Formula; Case; Theory; Remark; I_IR per cell (E ⊥ surface) [km/mol]
α-cristobalite SiO2(101) slab bearing 4.9 single silanols (≡Si-OH) per square nanometer of surface; band of the symmetric C-H stretch of CH3 bonded to Si (3 modes per cell) at the reacting site before the step O-SiMe3* + BCl3 → O-BCl2* + SiMe3Cl (earlier: SiMe3(NMe2) binds at O-H and loses NMe2 as HNMe2), 1.6 nm² surface cell; rev-vdW-DF2; not checked against measurements; 2.5